Simulation summary

Compound, Space group, Case, Functional, Remark, Surface energy [J/m²]
In2AlAsSb2(11-20) surface, #156, 6.6 Å thick, PBE, doubtful: it includes the strain energy of another functional's geometry, 0.4